| Crystal | Space group | System | Theory | Remark | Result |
|---|---|---|---|---|---|
| scandium selenide Sc₂Se₃ | Fddd | (001) slab, 17.1 Å thick layer | DFT-PBEsol | - | surface energy per unit area 0.50 J m⁻² |
| gallium aluminum arsenide Ga₃Al₅As₈ | Cm | - | DFT-r2SCAN | - | lattice parameter a 13.90 angstrom; b 8.024 angstrom; unit-cell parameter c 6.949 angstrom |
| TiP₂O₆F₂ | P3̄ | - | SevenNet-l3i5+D3(BJ) (machine-learned potential) | without LO-TO splitting | highest-frequency Γ mode without LO–TO splitting 1096 cm-1 |
| scandium gallium antimonide Sc₁₀Ga₃Sb₃ | P6̄2m | neutral Sc-on-Ga antisite defect, 32-atom simulation cell | DFT-HSE06 | - | average DOS within approximately ±0.4 eV of the Fermi level 0.577 states/eV per atom |
| Zn₄STe₃ | R3m | neutral Zn-on-Te antisite defect (site 3 of 3), 32-atom simulation cell | LC-ωPBE | doubtful: the k-mesh, or the interpolation on it, may be too coarse | calculated largest energy gap near the Fermi level 1.874 eV; calculated energy separation between the highest filled and lowest empty states 1.874 eV |
| TlSe-type InGaTe2 | I4/mcm | Cd substituting for In, 1 in 8 | DFT-HSE06 | - | calculated energy separation between the highest filled and lowest empty states 0.000 eV |
| KNa2 | P63/mmc | neutral Na interstitial, 36-atom cell, K-rich | BLYP | - | E_f 0.66 eV |
| nickel sulfide NiS₂ | Pnnm | (100) slab, 9.0 Å thick layer | DFT-HSE06 | - | WF 5.27 eV |
| VTe2 | R3m | - | r²SCAN+D3(BJ)+SOC | - | calculated VBM–CBM gap 0.00 eV |
| Sn₂PbGeSeTe₃ | Pm | - | DFT-PBEsol | - | calculated VBM–CBM gap 0.19 eV |
| intermetallic SrMgZnGa₂ | I4̄m2 | - | DFT-PBEsol | - | average DOS within approximately ±0.4 eV of the Fermi level 0.417 states/eV per atom |
| intermetallic FeRh₂Al₃ | P4/mmm | neutral vacancy on the Rh sublattice, 24-atom supercell, elemental reference states | DFT-HSE06 | doubtful: it includes the strain energy of another functional's geometry | E_f 3.08 eV |
| intermetallic V₃Ag₂ (110) | I4/mmm | 8.5 Å thick layer | DFT-r2SCAN | - | WF 4.37 eV |
| TaMo₃Se₇Te | Cm | - | HSE12s | - | average DOS within approximately ±0.4 eV of the Fermi level 0.282 states/eV per atom |
| intermetallic Mg₁₂AuIn₃ | P4/mmm | Pb at the In position (site 1 of 2), 1-in-6 replacement | TM | - | average DOS within approximately ±0.4 eV of the Fermi level 0.419 states/eV per atom |
| intermetallic Ti₃Ru₄Zn (112̄0) | R3̄m | 10.7 Å thick layer | DFT-PBEsol | - | average DOS within approximately ±0.2 eV of the Fermi level 0.671 states/eV per atom |
| Sr2IrAuIn4 | Amm2 | (010) surface, 11.2 Å film | HISS | - | calculated VBM–CBM gap 0.00 eV |
| LaPt3Sb | I4mm | - | DFT-r2SCAN | - | lattice parameter a 4.216 angstrom; unit-cell parameter c 11.81 angstrom; crystal density 13.38 g/cm^3; ⟨d_NN⟩ 2.688 angstrom; smallest interatomic separation 2.556 angstrom |
| Zr3TiAs4 | P3m1 | (11-20) surface, 3.7 Å film | DFT (LDA) | doubtful: it includes the strain energy of another functional's geometry | surface energy per unit area 1.31 J m⁻² |
| TlF | Pbcm | sheet, 1 layer | rev-vdW-DF2 | - | IP 5.93 eV |
| In₅GaP₂Sb₄ | Cm | - | DFT-PBEsol | doubtful: it relaxed to a cell whose proportions differ from the given one's by over 8% | average DOS within approximately ±0.4 eV of the Fermi level 0.066 states/eV per atom |
| hafnium zirconium titanium nitride HfZr₂TiN₄ | P6̄m2 | (112̄0) slab, 4.6 Å thick layer | HISS | doubtful: it includes the strain energy of another functional's geometry | surface energy per unit area 2.61 J m⁻² |
| NiPbF6 | R-3 | - | DFT-PBEsol | - | magnetic moment 0.25 μB/atom |
| intermetallic Mg₂La₃Au₃Sn (010) | Amm2 | 19.6 Å thick layer | DFT-r2SCAN | - | average DOS within approximately ±0.2 eV of the Fermi level 0.688 states/eV per atom |
| intermetallic VPtAl₂ | P4/mmm | Au at the Pt position, 1-in-8 replacement | DFT-PBEsol | - | substitution energy E_sub 1.08 eV |
| Zr6PdTe2 | P-62m | (10-10) surface, 20.0 Å film | r²SCAN+SOC | - | average DOS within approximately ±0.2 eV of the Fermi level 0.853 states/eV per atom |
| Y₈CTe₃S₃ | R3̄m | neutral vacancy on the Te sublattice, 30-atom simulation cell | DFT-HSE06 | - | average DOS within approximately ±0.4 eV of the Fermi level 0.399 states/eV per atom |
| Fe2Sb2SeS | P-1 | - | DFT-PBEsol | doubtful | direction-averaged hole mass m_h (harmonic mean) 1.901 mₑ |
| rock-salt PbTe | - | Re at the Pb position, 6.25% Re substitution | optB86b-vdW | doubtful: the moment doesn't fit the electron count, so bands are partly filled on this k-mesh | total magnetic moment per cell 1.212 μB; largest on-site spin moment 0.849 μB |
| beryllium hydride BeH₂ | I4̄2d | - | GLLB-SC | - | calculated minimum direct band gap 8.835 eV |
| tantalum titanium vanadium carbide Ta₃TiVC₅ | I4mm | (110) slab, 8.7 Å thick layer | r²SCAN+SOC | doubtful: it includes the strain energy of another functional's geometry | surface energy per unit area 1.56 J m⁻² |
| intermetallic Co₂AuCuSn₄ (101̄0) | P3̄m1 | 10.5 Å thick layer | TM | - | WF 4.33 eV |